Computed values

Crystal, Symmetry, System, Functional, Result
zinc-blende GaSb, F-43m, "Ge on Sb's site, charge -1", GGA-PBEsol, distance from Ge to Ga (the 4 nearest Ga) 2.46 Å
3C-GaP, -, "point defect Ge_P, q = -1", HSE, distance from Ge to Ga (the 4 nearest Ga) 2.37 Å; stretching force constant between Ge and Ga (the 4 nearest Ga) 8.7 eV/Å²